Task: estimate the DFT (r2SCAN) result for the point defect Zn_Al in calcium titanate-type magnesium aluminum oxide (1 in 20).
Answer: net spin moment of the cell 1 μB and largest spin moment on one atom 0.293 μB

Q: What does r2SCAN+rVV10 give for F substituting for O (5-fold site) in RbLiCrO4 (P31c) (4.17% F)?
A: The net spin moment of the cell is 1 μB and the largest spin moment on one atom is 0.831 μB.

Task: estimate the DFT (r2SCAN) result for a (101)-oriented surface of FeCo5 (P4/mmm, no. 123) (14.3 Å film).
Answer: surface energy 2.70 J/m²

Task: estimate the DFT-PBEsol result for Y9ZrIn6 (P-1, no. 2) (close pair).
Answer: density of states within about 0.4 eV of the Fermi level 0.943 states/eV per atom and interaction energy of the pair (negative for attraction) -0.268 eV

Q: What does SevenNet-0 (machine-learned potential) give for Sc3Au2Cu (P4/mmm, no. 123)?
A: The volume is 19.0 Å³ per atom.

Q: What does mBEEF give for a (101)-oriented surface of Ti3Fe2Ga (P4/mmm, no. 123) (8.3 Å film)?
A: The work function is 3.77 eV.

Task: estimate the hybrid DFT (HSE06) result for the point defect S_O (next to 3 Ga) in ScInGa2O6 (Cm, no. 8) (1 in 18).
Answer: substitution energy 1.67 eV

Q: What does DFT (r2SCAN) give for a (110)-oriented surface of Hf5In (P4/mmm, no. 123) (8.8 Å film)?
A: The density of states within about 0.2 eV of the Fermi level is 1.039 states/eV per atom.

Task: estimate the DFT (r2SCAN) result for RuFeIr4 (Pmmm, no. 47).
Answer: lattice constant a 2.699 Å, lattice constant b 3.796 Å and lattice constant c 8.071 Å

Task: estimate the HSE06+D3(BJ) result for the point defect Cl_S (site 1 of 3) in ordered ScSbS1.5Se1.5 (R3m, no. 160) (1 in 12).
Answer: substitution energy 0.33 eV

Q: What does vdW-DF-cx give for the point defect Pb_Si in A15 trivanadium silicide (Pm-3n, no. 223) (25% Pb)?
A: The density of states within about 0.4 eV of the Fermi level is 1.145 states/eV per atom.

Task: estimate the r2SCAN+rVV10 result for a sheet of CoFCl (P21/m) (2 layers).
Answer: cleavage energy 0.21 J/m²

Task: estimate the hybrid DFT (HSE06) result for the neutral point defect V_Ta in MgTaPd6 (P4/mmm, no. 123) (32-atom cell, from the pure elements) (remark: doubtful: it includes the strain energy of another functional's geometry).
Answer: formation energy 4.49 eV

Q: What does DFT (LDA) give for Cl substituting for I (site 1 of 4) in NaCa2TlI6 (Amm2) (1 in 18)?
A: The computed widest gap near the Fermi level is 3.198 eV and the computed gap between filled and empty levels is 3.198 eV.

Task: estimate the SevenNet-l3i5 (machine-learned potential) result for Ti3Pd3Ge2Si (P-62m).
Answer: lowest optical phonon at the zone centre (negative if imaginary) 80.98 cm⁻¹

Task: estimate the HISS result for a (11-20)-oriented surface of AuCoO2 (R-3m, no. 166) (10.0 Å film).
Answer: ionization energy 4.96 eV